First-principles data

At the MACE-MPA-0 (machine-learned potential) level, trigonal Ru₂RhNi [P3m1, trigonal] shows a stiffness matrix element C44 of 108.7 GPa, a Poisson's ratio (Hill) of 0.279, a polycrystalline longitudinal sound velocity of 6.278 km/s, a polycrystalline transverse sound velocity of 3.474 km/s and a Debye temperature from elastic constants of 486.2 K.
At the LDA level, ZrCoAs [F-43m] shows a stiffness matrix element C44 of 87.25 GPa, a Poisson's ratio (Hill) of 0.276, a polycrystalline longitudinal sound velocity of 6.155 km/s, a polycrystalline transverse sound velocity of 3.421 km/s and a Debye temperature from elastic constants of 453.7 K.
At the PET-OMat-S (machine-learned potential) level, trigonal BeZn₂S₂Se [P3m1, trigonal] shows a stiffness matrix element C44 of 30.08 GPa, a Poisson's ratio (Hill) of 0.284, a polycrystalline longitudinal sound velocity of 5.334 km/s, a polycrystalline transverse sound velocity of 2.931 km/s and a Debye temperature from elastic constants of 362.3 K.
At the PET-MAD-S 1.6 (machine-learned potential) level, tetragonal Li₂GeN₂ [I4/mmm, tetragonal] shows a stiffness matrix element C44 of 5.70 GPa and a Poisson's ratio (Hill) of 0.338.
At the PET-OMAD-S (machine-learned potential) level, tetragonal SrZnSbF [P4/nmm, tetragonal] shows a stiffness matrix element C44 of 18.94 GPa and a Poisson's ratio (Hill) of 0.327.
According to PBEsol, CuAu-ordered InGaSb2 [P-4m2] has a stiffness matrix element C44 of 31.50 GPa, a Poisson's ratio (Hill) of 0.277, a Vickers hardness (empirical model) of 3.689 GPa, a polycrystalline longitudinal sound velocity of 3.750 km/s, a polycrystalline transverse sound velocity of 2.083 km/s and a Debye temperature from elastic constants of 218.6 K.
According to PET-OMAD-S (machine-learned potential), rhombohedral CdHgS₂ [R3m, rhombohedral] has a stiffness matrix element C44 of 13.65 GPa, a Poisson's ratio (Hill) of 0.380, a polycrystalline longitudinal sound velocity of 3.578 km/s, a polycrystalline transverse sound velocity of 1.572 km/s and a Debye temperature from elastic constants of 180.7 K.
According to PET-OMAD-S (machine-learned potential), hexagonal HfWRuC [P6̄m2, hexagonal] has a stiffness matrix element C44 of 67.46 GPa, a Poisson's ratio (Hill) of 0.321, a polycrystalline longitudinal sound velocity of 5.139 km/s, a polycrystalline transverse sound velocity of 2.637 km/s and a Debye temperature from elastic constants of 368.7 K.
According to LAK, B2 CdAg (cell parameters taken from MgAg) has a stiffness matrix element C44 of 59.50 GPa and a Poisson's ratio (Hill) of 0.382.
According to PET-OMAD-S (machine-learned potential), BaCd2Sb2 [P-3m1] has a stiffness matrix element C44 of 6.81 GPa, a Poisson's ratio (Hill) of 0.353, a polycrystalline longitudinal sound velocity of 2.985 km/s, a polycrystalline transverse sound velocity of 1.422 km/s and a Debye temperature from elastic constants of 150.9 K.
According to LDA, Heusler ScCu₂In [Fm3̄m, cubic] has a stiffness matrix element C44 of 83.90 GPa, a Poisson's ratio (Hill) of 0.306, a polycrystalline longitudinal sound velocity of 5.000 km/s, a polycrystalline transverse sound velocity of 2.641 km/s and a Debye temperature from elastic constants of 354.5 K.
At the PET-OMAD-S (machine-learned potential) level, tetragonal InGa₂As₃ [I4̄m2, tetragonal] shows a stiffness matrix element C44 of 40.00 GPa, a Poisson's ratio (Hill) of 0.282, a Vickers hardness (empirical model) of 4.582 GPa, a polycrystalline longitudinal sound velocity of 4.301 km/s, a polycrystalline transverse sound velocity of 2.368 km/s and a Debye temperature from elastic constants of 270.5 K.
According to PET-OMAD-S (machine-learned potential), TlBiS2 [R-3m] has a stiffness matrix element C44 of 28.98 GPa, a Poisson's ratio (Hill) of 0.284, a polycrystalline longitudinal sound velocity of 3.077 km/s, a polycrystalline transverse sound velocity of 1.691 km/s and a Debye temperature from elastic constants of 189.3 K.
At the PET-OMat-S+D3(BJ) (machine-learned potential) level, tetragonal InAl₂SbAs₂ [I4̄m2, tetragonal] shows a stiffness matrix element C44 of 39.55 GPa, a Poisson's ratio (Hill) of 0.286, a Vickers hardness (empirical model) of 4.519 GPa, a polycrystalline longitudinal sound velocity of 4.677 km/s, a polycrystalline transverse sound velocity of 2.559 km/s and a Debye temperature from elastic constants of 284.4 K.
Measurements on BaF2 (Fm-3m) find a C44 of 25.68 GPa (single crystal, 298 K), a Poisson's ratio of 0.3, a longitudinal speed of sound of 4.342 km/s (fluorite, 298 K, Hill average, pulse superposition), a transverse speed of sound of 2.28 km/s (fluorite, polycrystal) and a Debye temperature of 282 K (cubic). At the PBEsol level, cubic barium fluoride shows a stiffness matrix element C44 of 26.17 GPa, a Poisson's ratio (Hill) of 0.318, a polycrystalline longitudinal sound velocity of 4.384 km/s, a polycrystalline transverse sound velocity of 2.265 km/s and a Debye temperature from elastic constants of 281.9 K.
As measured, ZnO (wurtzite, P63mc) has a Poisson's ratio of 0.356 (Voigt average from measured single-crystal stiffnesses), a transverse speed of sound of 2.857 km/s (single crystal, 298 K, Hill average from single-crystal constants, ultrasonic pulse) and a Debye temperature of 416 K (extrapolated to 0 K). As measured, ZnO (zincite, P63mc) has a longitudinal speed of sound of 6.4 km/s. At the PBEsol level, ZnO [F-43m] shows a stiffness matrix element C44 of 62.99 GPa, a Poisson's ratio (Hill) of 0.379, a polycrystalline longitudinal sound velocity of 5.887 km/s, a polycrystalline transverse sound velocity of 2.603 km/s and a Debye temperature from elastic constants of 384.4 K.